CsIn2AcBr6 [R3] by r²SCAN+rVV10 shifted to the HSE06 gap => real part of the refractive index at 589 nm with the electric field perpendicular to c 2.04, nc(589 nm) 2.02
beta-Cu2P2O7 [C2/m] by r²SCAN shifted to the HSE06 gap => refractive index at 589 nm for light polarized at 27° to a 1.65, refractive index n for 589 nm light polarised at 47° to the c axis 1.83, refractive index for 589 nm light polarised parallel to the b-axis 1.87
orthorhombic K4BaH6 [Cmcm, orthorhombic] by r²SCAN shifted to the HSE06 gap => na(589 nm) 1.72, refractive index for 589 nm light polarised parallel to the b-axis 1.70, nc(589 nm) 1.69
Gd4GaSbS9 [Aea2] by r²SCAN shifted to the HSE06 gap => na(589 nm) 2.91, refractive index for 589 nm light polarised parallel to the b-axis 2.83, nc(589 nm) 2.75
CsRbIn2Cl8 [I-4] by r²SCAN+rVV10 shifted to the HSE06 gap => real part of the refractive index at 589 nm with the electric field perpendicular to c 1.68, nc(589 nm) 1.67
CsPaIrO6 [Imma] by r²SCAN shifted to the HSE06 gap => na(589 nm) 3.68, refractive index for 589 nm light polarised parallel to the b-axis 2.66, nc(589 nm) 2.91
orthorhombic LaSi3N5 [P212121, orthorhombic] by r²SCAN shifted to the HSE06 gap => na(589 nm) 2.20, refractive index for 589 nm light polarised parallel to the b-axis 2.19, nc(589 nm) 2.19
monoclinic Rb2BiUTe4 [P2/m, monoclinic] by r²SCAN+rVV10 shifted to the HSE06 gap => refractive index at 589 nm for light polarized at 4° to a 2.56, refractive index at 589 nm for light polarized nearly perpendicular to the ab plane 2.71, refractive index for 589 nm light polarised parallel to the b-axis 2.73
monoclinic YCuSe2 [P21/c, monoclinic] by r²SCAN shifted to the HSE06 gap => na(589 nm) 3.24, index of refraction at 589 nm for light polarized perpendicular to the ab-plane 3.45, refractive index for 589 nm light polarised parallel to the b-axis 3.50
rhombohedral YAsO3 [R-3, rhombohedral] by r²SCAN+rVV10 shifted to the HSE06 gap => real part of the refractive index at 589 nm with the electric field perpendicular to c 1.90, nc(589 nm) 1.84
C22H16Cd3N30S6 [P-1] by r²SCAN+rVV10 shifted to the HSE06 gap => refractive index at 589 nm for light polarized at 40° to a 1.76, index of refraction at 20° to the b-axis for a wavelength of 589 nm 1.84, refractive index n for 589 nm light polarised at 38° to the c axis 1.92
monoclinic MgFeGe2O6 [P21/c, monoclinic] by r²SCAN+U shifted to the HSE06 gap => refractive index at 589 nm for light polarized nearly perpendicular to the ab plane 1.85, refractive index for 589 nm light polarised parallel to the b-axis 1.86, refractive index at 589 nm for light polarized at 6° to a 1.88